{"compound": "AlInAu2Se4", "space_group": "I-4, tetragonal", "method": "DFT-HSE06", "remark": "doubtful: it includes the strain energy of another functional's geometry", "formation enthalpy [eV per atom]": -0.50}
{"compound": "ZnHg3S3Se", "space_group": "Pm, monoclinic", "method": "DFT-HSE06", "formation enthalpy [eV per atom]": -0.41}
{"compound": "V2SSeTe2", "space_group": "P3m1, trigonal", "method": "r²SCAN+rVV10", "remark": "without LO-TO splitting", "highest optical phonon frequency at Γ [1/cm]": 319}
{"compound": "VCoSi", "space_group": "F-43m", "method": "DFT-r2SCAN", "lowest zone-centre optic mode frequency (negative when imaginary) [1/cm]": 310.5, "direction-averaged lattice contribution to the thermal conductivity at 300 K [W/(m·K)]": 61.31, "mean κ_lat of the monoisotopic crystal at T = 300 K [W/(m·K)]": 62.24}
{"compound": "Al2NbTi3N2", "space_group": "P3m1, trigonal", "method": "PET-MAD-S 1.6 (machine-learned potential)", "cell volume per atom [A^3/atom]": 13.4}
{"compound": "In2SrBa", "space_group": "P4/mmm, tetragonal", "method": "rSCAN", "DOS within ~0.2 eV of E_F [states/eV per atom]": 0.497, "mean carrier speed at the Fermi energy [10⁵ m/s]": 6.559}
{"compound": "Al3CuP2S2", "space_group": "P-4m2, tetragonal", "method": "DFT-PBEsol", "cell volume per atom [A^3/atom]": 19.2}
{"compound": "Ni2HfCa", "space_group": "P4/mmm, tetragonal", "method": "AM05", "cell volume per atom [A^3/atom]": 17.4}
{"compound": "Zr2AlSi2", "space_group": "C2/c", "method": "PET-OMat-S (machine-learned potential)", "arithmetic mean of the Voigt and Reuss shear moduli [GPa]": 69.83, "isotropic Young's modulus in the Voigt–Reuss–Hill (VRH) scheme [GPa]": 176.7, "Poisson's ratio (Hill)": 0.265, "longitudinal wave speed c_L in a polycrystal [km/s]": 6.528, "S-wave velocity of the polycrystalline material [km/s]": 3.689, "Debye temperature from elastic wave velocities [K]": 473.3}
{"compound": "HgBeGe2P4", "space_group": "I-4, tetragonal", "method": "DFT-r2SCAN", "density [g/cc]": 5.015, "mean distance to the closest neighbouring atom [Å]": 2.281, "cell parameter a [Å]": 5.433, "unit cell dimension c [Å]": 10.74, "Hg-site bond length averaged over the 4 nearest neighbours [Å]": 2.498}
{"compound": "Ru3Ta", "space_group": "P6_3/mmc, hexagonal", "method": "DFT-r2SCAN", "cell parameter a [Å]": 5.555, "unit cell dimension c [Å]": 4.349, "density [g/cc]": 13.84, "mean distance to the closest neighbouring atom [Å]": 2.701}
{"compound": "Fe2BiSbO8", "space_group": "Immm", "system": "+2.4% uniaxial strain along [100]", "method": "SevenNet-0 (machine-learned potential)", "remark": "without LO-TO splitting", "highest optical phonon frequency at Γ [1/cm]": 650}
{"compound": "Nb3RuMo4", "space_group": "P4/mmm", "method": "r²SCAN+SOC", "cell volume per atom [A^3/atom]": 16.2}
{"compound": "MoW2Ta", "space_group": "Pm, monoclinic", "method": "DFT-PBEsol", "remark": "without LO-TO splitting", "highest optical phonon frequency at Γ [1/cm]": 238}
{"compound": "VLi3Se2Te2", "space_group": "Cmm2, orthorhombic", "method": "GAM", "formation enthalpy [eV per atom]": -0.56}
{"compound": "ZnMgCdS3", "space_group": "Cc, monoclinic", "method": "r²SCAN+D3(BJ)-ATM", "average high-frequency dielectric constant": 4.820, "zero-frequency electronic refractive index (directional average)": 2.196}